DFT results

Within HSE06, BaZnGa2Al (I-4m2) (+1% uniaxial strain along [001]) is found to have a lowest zone-centre optic mode frequency (negative when imaginary) of 79.66 cm⁻¹. the Ba-Zn-Al compound BaZn2Al2 (P4/mmm) was studied in optPBE-vdW, where its lowest zone-centre optic mode frequency (negative when imaginary) equals 105.3 cm⁻¹.